## NaBeP (space group P4/nmm)
r²SCAN results
static dielectric constant: 11.9

## KNaP₂Zn₂ (space group Pmma)
r²SCAN+rVV10 results
static dielectric constant: 12.5

## Li3Sc(BO3)2 (space group P21/c)
r²SCAN results
static dielectric constant: 9.6

## AlCl₅Li₂ (space group P2₁)
r²SCAN+rVV10 results
static dielectric constant: 5.5

## Be₂C₆N₆Os (space group Immm)
r²SCAN+rVV10 results
static dielectric constant: 4.3

## scandium orthoaluminate (space group R3m)
r²SCAN results
static dielectric constant: 13.9

## AsRuSb (space group Pmn2₁)
r²SCAN results
static dielectric constant: 33.7

## Sb₄Sr₃Zn₃ (space group I4̄3d)
r²SCAN+rVV10 results
static dielectric constant: 26.1

## Cl₄ORb₂Ti (space group P4mm)
r²SCAN+rVV10 results
static dielectric constant: 5.1

## I₆Ra₂Sr (space group I4/mmm)
r²SCAN+rVV10 results
static dielectric constant: 8.0

## lithium metagermanate (space group Pna2₁)
r²SCAN results
static dielectric constant: 6.3
experiment: Li2GeO3 (Cmc21): static permittivity = 9.5 (single crystal, SAW substrate)

## Ca₅MgP₄ (space group Pnma)
r²SCAN+rVV10 results
static dielectric constant: 16.0

## Ca₃K₂O₁₀Si₃ (space group P1̄)
r²SCAN results
static dielectric constant: 8.1

## OsPSb (space group Pmn2₁)
r²SCAN+rVV10 results
static dielectric constant: 29.6

## Ba₅Ge₂Hf₅S₁₉ (space group P2₁)
r²SCAN+rVV10 results
static dielectric constant: 33.7

## rhombohedral calcium monouranate
r²SCAN results
static dielectric constant: 18.1

## NaHfF5 (space group Cmcm)
r²SCAN results
static dielectric constant: 6.0

## Al₄KNa₃O₁₆Si₄ (space group I4̄)
r²SCAN results
static dielectric constant: 5.6

## KSrBi (space group P4/nmm)
r²SCAN+rVV10 results
static dielectric constant: 17.9

## HgS₃Zn₂ (space group Imm2)
r²SCAN+rVV10 results
static dielectric constant: 11.6

## NaMgPO4 (space group Pca21)
r²SCAN+rVV10 results
static dielectric constant: 5.1

## MgBe4S5 (space group C2)
r²SCAN results
static dielectric constant: 7.3

## LiPSr (space group Pnma)
r²SCAN+rVV10 results
static dielectric constant: 17.2

## GeO₈TiZr₂ (space group Cmm2)
r²SCAN results
static dielectric constant: 105.3

## AgCa₂LiP₂ (space group Pnma)
r²SCAN results
static dielectric constant: 33.2

## Na2ZnGeS4 (space group Pc)
r²SCAN results
static dielectric constant: 7.5

## ilmenite silver metaantimonate
r²SCAN results
static dielectric constant: 10.4

## MgNd₂O₁₂Ti₄ (space group Pm)
r²SCAN results
static dielectric constant: 37.9

## F₄O₄Zr₃ (space group P4̄3m)
r²SCAN results
static dielectric constant: 21.9

## As₂Be₂Mg (space group P3̄m1)
HSE06 results
static dielectric constant: 17.9

## beta-SbO2 (space group C2/c)
HSE06 results
static dielectric constant: 19.5
experiment: SbO2 (cervantite, Pna21): static permittivity = 10.1 (at 1.75-2 MHz)

## caesium aluminium molybdate (space group P3̄m1)
HSE06 results
static dielectric constant: 6.6